Computed values

Crystal  Space group  Method  Result
tetragonal Gd2IrAl4Ge2  I4/mmm  r2SCAN  nearest-neighbour Ir–Al distance 2.50 Å; nearest-neighbour Al–Ge distance 2.81 Å; nearest-neighbour Gd–Ge distance 3.01 Å
SrMgPd  P-62m  r2SCAN  nearest-neighbour Mg–Pd distance 2.84 Å; nearest-neighbour Sr–Pd distance 3.18 Å
V4Re  R-3m  r2SCAN  shortest V–V distance 2.55 Å; nearest-neighbour V–Re distance 2.58 Å
triclinic C21H16ClNO  P-1  r2SCAN+rVV10  nearest-neighbour H–N distance 1.03 Å; nearest-neighbour C–H distance 1.08 Å; nearest-neighbour C–O distance 1.25 Å; nearest-neighbour C–N distance 1.35 Å; shortest C–C distance 1.38 Å; nearest-neighbour C–Cl distance 1.73 Å
RaIr2As2  I4/mmm  r2SCAN  nearest-neighbour Ir–As distance 2.46 Å; nearest-neighbour Ra–As distance 3.49 Å
Hg2GeF8  C2/m  r2SCAN  nearest-neighbour Ge–F distance 1.78 Å; nearest-neighbour Hg–F distance 2.23 Å
orthorhombic Ta6Mo5Sn  Immm  r2SCAN  nearest-neighbour Ta–Mo distance 2.75 Å; nearest-neighbour Ta–Sn distance 2.88 Å
monoclinic Sc4IrSb  P21/m  r2SCAN  nearest-neighbour Sc–Ir distance 2.67 Å; nearest-neighbour Sc–Sb distance 2.95 Å
orthorhombic ZrZnGa  Pnma  r2SCAN  nearest-neighbour Zn–Ga distance 2.45 Å; nearest-neighbour Zr–Ga distance 2.89 Å
orthorhombic TiNiH3  Cmcm  r2SCAN  nearest-neighbour Ni–H distance 1.61 Å; nearest-neighbour Ti–H distance 1.98 Å
tetragonal CaZnF4  I41/amd  r2SCAN  nearest-neighbour Zn–F distance 1.89 Å; nearest-neighbour Ca–F distance 2.28 Å
hexagonal KPt5  P6/mmm  r2SCAN  shortest Pt–Pt distance 2.67 Å; nearest-neighbour K–Pt distance 3.16 Å